Calculated properties

Substitutional Cr on the Si site in β-SiC (3C polytype, charge +1, spin 1/2, about D2d symmetry, nucleus: Si with 4 C at 1.88 to 1.89 Å, 4.36 Å from the atom with the most spin, mean of 4 alike) was studied in r²SCAN on HSE06 geometries (remark: the isotropic part lacks core polarization), where its isotropic ²⁹Si hyperfine coupling a equals -1.16 MHz and its axial ²⁹Si hyperfine coupling b (A∥ = a + 2b) equals -0.25 MHz.